Rb2IF5 (P-1) / HSE06 / calculated electronic band gap: 4.7 eV
monoclinic Fr2Al2Sb3 (C2/m, #12) / r²SCAN+rVV10 / Al 3p PDOS per atom integrated over occupied states: 1.9 / Sb 5s PDOS per atom integrated over occupied states: 1.6 / centroid of the occupied Sb 5s PDOS (E_F = 0): -9.56 eV / Sb 5p PDOS per atom integrated over occupied states: 3.8 / centroid of the occupied Sb 5p PDOS (E_F = 0): -2.81 eV
CeScSb (I4/mmm) / r²SCAN+rVV10 / main component V_zz of the EFG tensor at Sc: -1.57 ×10²¹ V/m² / η of the EFG at Sc: 0.38 / absolute value of the nuclear quadrupole coupling constant of scandium: 8.35 MHz / Sc NQR frequency ν_NQR (highest line): 1.76 MHz / main component V_zz of the EFG tensor at Sb: 0.92 ×10²¹ V/m² / η of the EFG at Sb: 0.00
Ba2SrAu (Pnna) / r²SCAN / Ba 5p PDOS per atom integrated over occupied states: 6.0 / centroid of the occupied Ba 5p PDOS (E_F = 0): -14.71 eV / Au 5d PDOS per atom integrated over occupied states: 9.8 / centroid of the occupied Au 5d PDOS (E_F = 0): -4.98 eV